DFT results

formula  case  theory  remark  result
amorphous SiO2 with 4.1×10¹⁴ OH/cm²  reaction O-H* + MoO2Cl2 → O-MoO2Cl* + HCl at a full inhibitor layer of pyridine (bound by pyridine → pyridine*; 2.1 per nm²), 1.45 nm² surface unit cell, gas-phase pressure of 10 Pa  transition-state theory on optB88-vdW//r²SCAN+rVV10  not checked against measurements; one patch of a glass that a learned potential made; the slab has a lower form; with estimated vibrations  Arrhenius activation energy of the reaction from the adsorbed state (400 °C) 0.93 eV; log10 of the rate constant of the reaction from the adsorbed state in s⁻¹ (400 °C) 6.2; log10 of the reverse rate constant in s⁻¹ (400 °C) 12.4; log10 of the reaction probability per collision (400 °C) -3.4
amorphous HfO2 with 6.7 OH per nm²  reaction [C2H3O2]* + Ru(tmm)(CO)3 → [C2H3O2]Ru(tmm)(CO)2* + CO (Ru(tmm)(CO)3 = tricarbonyl(trimethylenemethane)ruthenium) at a full inhibitor layer of acetic acid (bound by AcOH + OH* → C2H3O2* + H2O; 6.7 per nm²), less one molecule per cell,, 1.19 nm² cell, gas at 10 Pa  transition-state theory on r²SCAN+rVV10  not checked against measurements; an unconfirmed saddle; one patch of a glass that a learned potential made; with estimated vibrations  Arrhenius activation energy of the reaction from the adsorbed state (250 °C) 1.77 eV; log10 of the prefactor of the reaction from the adsorbed state in s⁻¹ (250 °C) 13.2; log10 of the rate constant of the reaction from the adsorbed state in s⁻¹ (250 °C) -3.8; log10 of the reverse rate constant in s⁻¹ (250 °C) 6.0; log10 of the reaction probability per collision (250 °C) -17.5